First-principles data

crystal, space group, system, theory, remark, result
LiHgAsS4, No. 82, (100) facet, r2SCAN+rVV10, -, surface energy γ 0.3 J m⁻²
YScTe2Se2, No. 2, "temperature: 600, bands: hse06, carriers: electrons, doping: 19", perturbation theory (r2SCAN), -, clamped-ion permittivity ε_∞ used for AMSET transport calculations 21.6
ordered Ta1.5Nb1.5VIr4Ge4, No. 81, (110) facet, r²SCAN, may be polar, surface energy γ 2.5 J m⁻²
Sr3LaO4 (strontium lanthanum oxide), No. 221, (210) facet, GGA-PBEsol, -, surface energy γ 0.9 J m⁻²
MgHgS2, P3m1, "temperature: 300, mass of: Mg, mass: 54.9", "Boltzmann equation in PET-MAD, on a structure that the potential relaxed and DFT didn't, with Mg's mass set to 54.9", -, "relative coherence contribution to the lattice thermal conductivity at 300 K (BTE, machine-learned potential, mass of one element modified) 5.10 %; Γ_4ph/Γ_total of heat-carrying modes (300 K, MLIP-based BTE, modified mass for one element) 16.9 %; phonon MFP at 50% κ_L accumulation at 300 K from the MLIP-based BTE with the atomic mass of one element modified 12.2 nm; lattice thermal conductivity along the a axis at 300 K from the Boltzmann transport equation using a machine learning interatomic potential, with the mass of one element altered 3.04 W/(m K); b-axis lattice thermal conductivity κ_lat at 300 K with mass substitution on one element (machine-learned interatomic potential, phonon BTE) 3.04 W/(m K); lattice thermal conductivity along the c axis at 300 K (BTE, machine-learning potential) with the atomic mass of one element changed 0.73 W/(m K)"
Al2VS4 (aluminum vanadium sulfide), No. 164, temperature: 300, r2SCAN+rVV10, -, "Γ_4ph/Γ_total of heat-carrying phonons at 300 K (r2SCAN, BTE) 8.0 %; cutoff MFP giving half of the total lattice thermal conductivity at 300 K by the BTE with the r2SCAN meta-GGA 72.6 nm"
MgAlAsSe, Pmm2, "temperature: 300, mass of: Mg, mass: 54.9", "Boltzmann equation in PET-MAD, on a structure that the potential relaxed and DFT didn't, with Mg's mass set to 54.9", -, "average lattice thermal conductivity at 300 K from the Boltzmann transport equation (machine-learned potential, mass of one element changed) 12.31 W/(m K); maximum directional κ_lat at T = 300 K from the phonon BTE with an ML potential and an artificial mass for one element 17.45 W/(m K); lowest directional κ_L at 300 K from the phonon Boltzmann transport equation using a machine-learning interatomic potential, with one element's mass modified 8.84 W/(m K); ratio of maximum to minimum directional lattice thermal conductivity at 300 K from the Boltzmann transport equation with a machine learning potential and a modified atomic mass for one element 1.97; directionally averaged lattice thermal conductivity of the isotopically pure crystal at 300 K from the Boltzmann transport equation using a machine-learned interatomic potential, with a modified mass for one element 12.76 W/(m K); MLIP-BTE average phonon linewidth normalized by frequency at 300 K with mass substitution on one element 0.59 %"
Sb2PTe3I3, P31m, (10-10) surface, r2SCAN+rVV10, -, surface energy γ 0.4 J m⁻²
Cu3TiTa3O11, Cc, -, r²SCAN, -, bulk modulus K 211 GPa
Ag2BeGeO4, No. 82, -, r²SCAN, -, elastic shear modulus 32 GPa; Young's modulus (Y) 90 GPa
FeNi2 intermetallic, No. 71, (010) facet, r²SCAN, -, surface energy γ 2.6 J m⁻²
Lu2Si2O7, C2/m, -, HSE, -, HSE06 lattice thermal conductivity along the most conductive direction at 300 K 11.79 W/(m K)
YReCo intermetallic, No. 74, (001) facet, r²SCAN, -, surface energy γ 2.1 J m⁻²
Ga13O2N11, No. 119, -, GGA-PBEsol, -, crystallographic density D_x 5.98 g/cm3; energy above the lowest-energy combination of other phases 116 meV per atom; density of states at the Fermi energy 0.10 per eV per atom
Pb2AsS, No. 166, -, G₀W₀@r2SCAN, -, hot-electron lifetime at 2 eV (G0W0) 16.1 fs; G0W0 electron inelastic mean free path at 2 eV 10.8 nm; G0W0 electron inelastic mean free path at 5 eV 1.9 nm; hot-hole lifetime at 2 eV (G0W0) 3.2 fs; inelastic scattering length of holes at 2 eV in the G0W0 approximation 2.0 nm
Li4ScTi3O8 (lithium scandium titanium oxide), No. 115, -, r²SCAN, -, crystallographic density D_x 3.94 g/cm3; energy above the lowest-energy combination of other phases 17 meV per atom; density of states at the Fermi energy 0.22 per eV per atom